DFT results

InF3 (R-3c) by G0W0 from r²SCAN => calculated band gap by G0W0 8.50 eV [expt.: band gap = 8.2 eV]
rhombohedral Ra3BiBO3 (R3m, #160) by r²SCAN+rVV10 => magnetic moment 0.0 μB/atom
K6CuBiO2 (C2/m) by r²SCAN+rVV10 => magnetic moment 0.0 μB/atom
rhombohedral ordered K0.2Na0.8Cl (R-3m, #166) by r2SCAN => depth of the self-trapped hole's level 3.02 eV, hole self-trapping energy 1.03 eV
monoclinic YBiO4 (12-1) surface (C2/c, #15) by r²SCAN+rVV10 => surface energy 1.1 J/m2
orthorhombic LiMg2F5 (Pmn2_1, #31) by r2SCAN => volume 11 Å³/atom
orthorhombic LuY2Pt (Pnma, #62) by r2SCAN => density 8.32 g/cm³, energy above competing phases 35 meV/atom, cohesive energy 5.31 eV/atom, states at Fermi level 1.00 per eV per atom
cubic hafnium(IV) nitride (I-43d, #220) by r2SCAN => density 13.02 g/cm³, energy above competing phases 87 meV/atom, cohesive energy 7.25 eV/atom [expt.: density = 13.06 g/cm³ (cubic (c-Hf3N4))]
Pd3Ag/Au/Pd(111) at −2% strain, 0 °C by VASP (RPBE) => d-band centre -1.41 eV, lowest exchange energy with the second layer -0.37 eV, CO adsorption energy -1.63 eV, CO coverage 0.50 ML
trigonal Hf4Hg2CN2 (0001) surface (P-3m1, #164) by r²SCAN+rVV10 => surface energy 1.1 J/m2
tetragonal AcAl2 (P4/nmm, #129) by r2SCAN => formation energy -0.4 eV/atom
hexagonal sodium zinc arsenate (P6_3, #173) by HSE06+D3 => calculated least direct gap 5.14 eV, density 3.98 g/cm³
tetragonal RhIrGa2 (P4/mmm, #123) by LDA => volume 13 Å³/atom
orthorhombic sodium thiosulfate (Cmc2_1, #36) by r2SCAN => formation energy -1.5 eV/atom [expt.: Na2S2O3 (monoclinic, P21/c): formation enthalpy = -1117 kJ/mol (298 K)]
WS2 containing 10^20.6 Ta atoms/cm³, grown at 1100 °C and anion richness 0.8 (0 = anion-poor, 1 = anion-rich) by our DFT code (r²SCAN) => log10 of the holes per cm³ 20.60, supersaturation -0.167 eV
hexagonal YOs3B2 (11-21) surface (P6/mmm, #191) by PBE => surface energy 2.3 J/m2
TlMgGaS4 (I-4) by r²SCAN+rVV10 => volume 24 Å³/atom
tetragonal Mn7Al10Bi2 (P4/nmm, #129) by r2SCAN (remark: the magnetic order is undecided) => largest atomic moment 3.18 μB, magnetisation 0.00 T, size of the spin polarisation at Fermi level 0.0 %, lead of parallel spins over the best other order -44.2 meV per magnetic atom
BAs containing 10^18.55 Be atoms/cm³, grown at 900 °C and anion richness 1 (0 = anion-poor, 1 = anion-rich) by our DFT code (r²SCAN) (remark: an upper limit) => log10 of the compensating charge per cm³ 12
CsCl-type rhodium aluminide (110) surface by r2SCAN => adsorption energy of whole H2 in r2SCAN -0.57 eV
GaAs containing 10^20.55 Zn atoms/cm³, grown at 900 °C and anion richness 0.7 (0 = anion-poor, 1 = anion-rich) by HSE (33% exact exchange) defect energies in mass action => log10 of the holes per cm³ 20.43, log10 of the solubility per cm³ 20.22, supersaturation 0.142 eV
tetragonal NaVN2 (P4/nmm, #129) by HSE06 with spin-orbit coupling => excess of the least direct gap over the band gap by HSE06 with spin-orbit coupling 0.00 eV, narrowing of HSE06's band gap by spin-orbit coupling 0.02 eV
rhombohedral WReB6 (10-11) surface (R3m, #160) by r2SCAN => surface energy 2.1 J/m2
SiGe:B (10% Ge, N_B = 10^18.5 cm⁻³, T_growth = 900 °C) by HSE (25% exact exchange in Si, 33% in Ge) defect energies with mass action (remark: in holes, at the solubility limit) => log10 of the doping limit per cm³ 18.94